initially clean Mo(100) with 10.1 S atoms added per nm², recoil ejection of S from the surface, outward normal impulse on an outermost sulfur atom bound to the surface via 4 molybdenum neighbors, recoil energy 5.7 eV, one trajectory in a 0.79 nm² simulation cell at 0 K by r²SCAN molecular dynamics => elevation of S relative to its starting height at an elapsed time of 9.22 fs 0.52 Å, elevation of S relative to its starting height at an elapsed time of 20.33 fs 1.05 Å, elevation of S relative to its starting height at an elapsed time of 35.26 fs 1.58 Å, elevation of S relative to its starting height at an elapsed time of 52.57 fs 2.01 Å, elevation of S relative to its starting height at an elapsed time of 77.73 fs 2.51 Å, elevation of S relative to its starting height at an elapsed time of 111.7 fs 3.05 Å